First-principles data

At the hybrid DFT (HSE06) level, a potassium-on-aluminum substitution (K_Al) in ordered AlSb₀.₇₅As₀.₂₅ (P4̄3m) (atomically ordered alloy) shows a shortest K–As bond length, q = +1 of 3.06 Å, a distance of the K atom from the lattice site, charge +1 of 1.18 Å, a shortest K–As bond length, q = 0 of 2.97 Å, a distance of the K atom from the lattice site, charge 0 of 0.98 Å, a shortest K–As bond length, q = -1 of 2.94 Å and a distance of the K atom from the lattice site, charge -1 of 1.02 Å.